compound; symmetry; method; remark; E_f [eV per atom]; measured
MgPb₃S₂Se₂; R3̄m; r2SCAN+rVV10; doubtful: it includes the strain energy of another functional's geometry; -0.9; -
SrIn₂S₄; I422; HSE06; -; -1.1; -
Ti₂FePt; P4/mmm; SevenNet-l3i5 (machine-learned potential); doubtful: it relaxed to a cell whose proportions differ from the given one's by over 8%; -0.7; -
Ti3Ru2In3; P-62m; SevenNet-0 (machine-learned potential); -; -0.4; -
UPd₂Sn₂; I4/mmm; LDA; -; -0.2; -
Zr4Li; C2/m; PET-OMAD-S (machine-learned potential); -; 0.1; -
ZrZnPbAl; Pmmm; MS-B86bl; -; -0.2; -
TaNb₃Pt₄Si₄; Pm; WC; doubtful: it includes the strain energy of another functional's geometry; -0.8; -
CoPd₂Sb₈; P1̄; SevenNet-0 (machine-learned potential); doubtful: it relaxed to a cell whose proportions differ from the given one's by over 8%; -0.2; -
CsRuO3; R-3m; r2SCAN; -; -1.3; -
CsSnH; P2₁/m; PET-OMat-S (machine-learned potential); -; -0.2; -
tetragonal rutile SnO₂; -; LDA; doubtful: it includes the strain energy of another functional's geometry; -2.0; formation enthalpy -138.8 kcal/mol (rutile)